Crystal	Symmetry	Theory	Result
usovite-type Ba2CaCuFe2F14	-	r2SCAN+U	conduction-band density-of-states effective mass 17 m_e; CB effective density of states at 300 K 1.7e+21 cm⁻³; ΔE to next CB (same spin) 0.00 eV; energy separation to the opposite-spin conduction band minimum 0.51 eV; mh* (DOS) 13 m_e; effective density of states in the valence band at 300 K 1.2e+21 cm⁻³
Y3Mg2RhIr2Zn	Amm2, no. 38	r2SCAN	stiffness matrix element C44 38.3 GPa; stiffness matrix element C55 52.0 GPa; stiffness matrix element C66 50.3 GPa
Y2AgGa3	P63/mmc	r2SCAN	Ag-site Vzz 4.17 ×10²¹ V/m²; (Vxx − Vyy)/Vzz at the Ag site 0.00; Ga-site Vzz 6.52 ×10²¹ V/m²; (Vxx − Vyy)/Vzz at the Ga site 0.53; magnitude of the Ga quadrupole coupling constant 27.0 MHz; highest-frequency Ga NQR line 14.1 MHz
CoICl	Pna21	r2SCAN+U+rVV10	ΔE to next VB (same spin) 0.08 eV
La2Rh6P	Fm-3m, no. 225	r2SCAN	ε2^inter(0.5 eV) 48; ε2^inter(0.75 eV) 32; ε2^inter(1 eV) 17; ε2^inter(1.25 eV) 15; ε2^inter(1.5 eV) 27; ε2^inter(2 eV) 19
Zr6CP2	C2/m	r2SCAN	stiffness matrix element C44 96.8 GPa; stiffness matrix element C55 70.2 GPa; stiffness matrix element C66 94.4 GPa; stiffness matrix element C15 -6.4 GPa; stiffness matrix element C25 1.8 GPa; stiffness matrix element C35 5.9 GPa
NaAuUTe3	Cmcm, no. 63	r2SCAN+rVV10	ΔE to next VB (same spin) 0.00 eV
Na3Y2CrO6	C2/m, no. 12	r2SCAN+U shifted to the HSE06 gap	threshold energy for direct absorption of 1 per micrometer 4.98 eV; computed absorption threshold measured from the band-gap energy 0.18 eV; threshold energy for direct absorption of 10 per micrometer 6.13 eV; optical absorption coefficient for vertical transitions at a wavelength of 589 nm 0.00 per μm; ideal solar conversion efficiency of a 0.5 micron thick PV cell without phonon-assisted absorption 0.0 %